compound	space group	system	theory	remark	result
BaTiO$_3$	P2$_1$/m	conduction-band electrons	HSE06 with spin–orbit coupling	-	Seebeck coefficient (1e+18 cm⁻³ doping, 900 K) -673 μV K⁻¹; Seebeck coefficient (1e+19 cm⁻³ doping, 900 K) -476 μV K⁻¹; Seebeck coefficient (1e+20 cm⁻³ doping, 900 K) -289 μV K⁻¹; Seebeck coefficient (1e+21 cm⁻³ doping, 900 K) -142 μV K⁻¹
CdI2-type ZrTe$_2$	-	conduction-band electrons	HSE06 with spin–orbit coupling	-	Seebeck coefficient (1e+18 cm⁻³ doping, 900 K) -35 μV K⁻¹; Seebeck coefficient (1e+19 cm⁻³ doping, 900 K) -36 μV K⁻¹; Seebeck coefficient (1e+20 cm⁻³ doping, 900 K) -40 μV K⁻¹; Seebeck coefficient (1e+21 cm⁻³ doping, 900 K) -59 μV K⁻¹
CaTe$_3$O$_8$	C2/c	-	r²SCAN	-	dimensionless Fröhlich coupling strength for electrons 1.82; polaron binding energy for electrons 116 meV; polaronic electron mass 0.68 mₑ; averaged LO-phonon energy E$_{LO}$ 63 meV
Cs$_2$IrTe$_3$O$_{12}$	C2/m	-	r²SCAN	without LO-TO splitting	highest-frequency Γ mode without LO–TO splitting 765 cm^-1
Ag$_2$MgSiS$_4$	I$\bar{4}$2m	-	r²SCAN	-	high-frequency dielectric constant ε$_∞$ 5.28; lattice contribution to the permittivity ε$_{latt}$ 2.42; refractive index n 2.30; optical anisotropy Δn 0.144; below-bandgap Fresnel reflectance 0.155; high-frequency polarizability α$_∞$ 24.3 Å³ per formula unit
BaAg$_2$Se$_2$	P$\bar{3}$m1	conduction-band electrons	HSE06 with spin–orbit coupling	-	Seebeck coefficient (1e+18 cm⁻³ doping, 600 K) -354 μV K⁻¹; Seebeck coefficient (1e+19 cm⁻³ doping, 600 K) -171 μV K⁻¹; Seebeck coefficient (1e+20 cm⁻³ doping, 600 K) -54 μV K⁻¹
Sm3Sb5O12	I-43m	-	r²SCAN	-	maximum thickness-shear electromechanical coupling coefficient k² 1.1 %; maximum effective transverse piezoelectric stress constant of a clamped thin film 0.31 C/m2; maximum harvesting FOM (e$_{31}$,f)²/(ε_0ε_r) 0.58 GPa
LuBiO$_2$	R$\bar{3}$m	-	HSE06 with spin–orbit coupling	-	intrinsic carrier density at 300 K 5.3e+21 cm⁻³; intrinsic carrier density at 600 K 5.3e+21 cm⁻³; intrinsic carrier density at 900 K 5.3e+21 cm⁻³